Calculated properties

orthorhombic ordered Cs0.5K0.5CuCdS2 (Cmm2, #35) by PBEsol (remark: doubtful: the cell and its end members may not have kept one structure) => energy of mixing from CsCuCdS2 and KCuCdS2 in the Cmme structure 5.357 meV/atom